compound & space group & system & method & remark & result \\
\hline
gaseous BClI & - & name: chloroiodoboron & binary-encounter-Bethe (BEB) theory on G0W0 levels//ωB97X-D3(BJ) & not checked against measurements & total ionisation cross section σ$_{ion}$ for 70 eV electrons 10.6 Å²; total ionisation cross section σ$_{ion}$ for 100 eV electrons 9.83 Å²; total ionisation cross section σ$_{ion}$ for 200 eV electrons 7.28 Å²; total ionisation cross section σ$_{ion}$ for 500 eV electrons 4.05 Å²; total ionisation cross section σ$_{ion}$ for 1000 eV electrons 2.40 Å² \\
dimer-reconstructed Si(100)-(2×1) surface with each dimer atom capped by one F & - & etch step (*Si)2(*SiF)SiF + F(g) → (*Si)2SiF2 + *SiF• (F• breaking the Si-Si dimer bond), 1.18 nm² slab cell & r²SCAN+rVV10 & not checked against measurements & reaction energy from the separated reactants to the product -4.07 eV \\
amorphous oxide of In and Zn in the atomic ratio 2:1 & - & In atom (bonded to 6 O; 3.53 Å from the defect) at an O vacancy holding one H (charge +1; as H on metal; the missing O was bonded to 3 In and 1 Zn; nearest metals Zn at 2.0 Å, In at 2.1 Å, In at 2.2 Å, In at 2.8 Å and In at 3.5 Å) & DFT-r2SCAN & such values missed their lab check, which had only other elements; a learned potential made the glass & ¹¹⁵In NMR quadrupolar coupling parameter C_Q -112 MHz; η$_{Q}$ 0.61 \\
Ni$_{2}$Al$_{3}$ intermetallic & No. 164 & yttrium atom occupying an aluminum lattice site (YAl), energetically preferred site among the inequivalent ones & RPBE on r²SCAN geometries & not checked against measurements & heat of solution of yttrium (references: bulk Y and bulk Al) 1.58 eV \\